First-principles data

BaCa3Ge8 [#155], ε = -4.5% along [0001], all other strain components zero | PET-MAD-S 1.6 (machine-learned potential) | E(ε) − E(0) 13.73 meV/atom | uniaxial normal stress (compression negative) -4.188 GPa
Ga2AlAs3 [#156], +3.6% (0001) biaxial strain | r²SCAN | E(ε) − E(0) 29.99 meV/atom | ⟨σ∥⟩ (tension positive) 5.472 GPa
B3 BeSe, +1.5% (001) biaxial strain | r2SCAN-L | E(ε) − E(0) 3.244 meV/atom | ⟨σ∥⟩ (tension positive) 2.011 GPa
CsKNa2Te2 [P4mm], +2.4% biaxial strain in the (110) plane | r²SCAN | E(ε) − E(0) 4.164 meV/atom | ⟨σ∥⟩ (tension positive) 0.690 GPa
Ba2ZnH6 [#164], +1.2% (0001) biaxial strain | r²SCAN | E(ε) − E(0) 1.338 meV/atom | ⟨σ∥⟩ (tension positive) 1.313 GPa
c-BP, shear strain of +1.5% between the [110] and [001] directions | SevenNet-0 (machine-learned potential) | E(ε) − E(0) 0.728 meV/atom | stress in shear 1.337 GPa
zinc-blende BeS [F-43m], -1% biaxial strain in the (110) plane | r2SCAN+D3(BJ)-ATM | E(ε) − E(0) 2.088 meV/atom | ⟨σ∥⟩ (tension positive) -2.375 GPa
B1 InP, +1% (110) biaxial strain | CHGNet 0.3.0 (machine-learned potential) | E(ε) − E(0) 1.403 meV/atom | ⟨σ∥⟩ (tension positive) 1.078 GPa
MgTe [#166], -3% [11-20] uniaxial strain | PET-OMAD-S+D3(BJ) (machine-learned potential) | E(ε) − E(0) 2.808 meV/atom | uniaxial normal stress (compression negative) -1.020 GPa
cubic Na3Sb [#225], +0.5% [001] uniaxial strain | vdW-DF-cx | E(ε) − E(0) 0.029 meV/atom | uniaxial normal stress (compression negative) 0.068 GPa
MnP-type NiSi [#62], +4.5% (001) biaxial strain | PET-OMat-S (machine-learned potential) | E(ε) − E(0) 32.60 meV/atom | ⟨σ∥⟩ (tension positive) 8.791 GPa
Cs2CaCl2I2 [I4/mmm], -1.5% uniaxial strain along [100] | r2SCAN+D3(BJ)-ATM+SOC | E(ε) − E(0) 1.024 meV/atom | uniaxial normal stress (compression negative) -0.558 GPa
InGa4As2Sb3 [#44], +1% (001) biaxial strain | MACE-MPA-0+D3(BJ) (machine-learned potential) | E(ε) − E(0) 1.031 meV/atom | ⟨σ∥⟩ (tension positive) 0.599 GPa
Si3GeSn2 [#119], +3% (001) biaxial strain | GFN1-xTB (tight binding) | E(ε) − E(0) 11.29 meV/atom | ⟨σ∥⟩ (tension positive) 2.266 GPa
NaCuC2 [#123], +2% (110) biaxial strain | PET-OMAD-S (machine-learned potential) | E(ε) − E(0) 10.02 meV/atom | ⟨σ∥⟩ (tension positive) 4.499 GPa
GaAl4P2As3 [I-4m2], +0.75% uniaxial strain along [110] | PBEsol | E(ε) − E(0) 0.300 meV/atom | uniaxial normal stress (compression negative) 0.594 GPa
La3AuGa2 [#123], -1.5% (001) biaxial strain | PET-OMat-S (machine-learned potential) | E(ε) − E(0) 2.203 meV/atom | ⟨σ∥⟩ (tension positive) -0.895 GPa
SrMgSe2 [#166], +1% (0001) biaxial strain | vdW-DF3-opt1 | E(ε) − E(0) 1.431 meV/atom | ⟨σ∥⟩ (tension positive) 0.962 GPa
Cd2HgZn3S6 [#156], -2% (10-10) biaxial strain | Stillinger-Weber (force field) | E(ε) − E(0) 8.306 meV/atom | ⟨σ∥⟩ (tension positive) -3.059 GPa
fergusonite LaNbO4 [C2/c], +1.6% uniaxial strain along [001], other dimensions held | SevenNet-0 (machine-learned potential) (remark: doubtful) | E(ε) − E(0) 2.012 meV/atom | uniaxial normal stress (compression negative) 2.739 GPa
Pb3CdTe4 [#47], -1% (001) biaxial strain | r²SCAN | E(ε) − E(0) 1.827 meV/atom | ⟨σ∥⟩ (tension positive) -0.896 GPa
scheelite-type ScVO4, +2% (110) biaxial strain, out-of-plane dimension fixed | PBEsol | E(ε) − E(0) 8.630 meV/atom | ⟨σ∥⟩ (tension positive) 6.388 GPa
trigonal AgC2N3 [#152], +2% [1-100] uniaxial strain | r²SCAN | E(ε) − E(0) 0.161 meV/atom | uniaxial normal stress (compression negative) 0.176 GPa
RbPbTlBr6 [#149], -0.75% (11-20) biaxial strain | r²SCAN | E(ε) − E(0) 0.135 meV/atom | ⟨σ∥⟩ (tension positive) -0.071 GPa